DFT results

We ran r²SCAN+rVV10 on Ca2AgO3 in Immm, no. 71 and found that its volume is 13.5 Å³/atom.

We ran r²SCAN+rVV10 on KAg3S2 in P-3m1, no. 164 and found that its volume is 25.6 Å³/atom.

When ThIr2Be2 in I4/mmm is calculated with DFT-PBEsol, the volume is 15.2 Å³/atom.

When Al(N3)Cl2 in C2/m is calculated with r²SCAN+rVV10, the volume is 17.4 Å³/atom.

When SrCuSi in P-6m2 is calculated with DFT-PBEsol, the volume is 21.9 Å³/atom.

When GaPSeS3 in P21/c, no. 14 is calculated with r²SCAN+rVV10, the volume is 24.0 Å³/atom.

We ran DFT-r2SCAN on K2RhInH6 in Fm-3m, no. 225 and found that its volume is 13.2 Å³/atom.

We ran DFT-PBEsol on Li4Ba3SrF12 in Im-3m, no. 229 and found that its volume is 12.1 Å³/atom.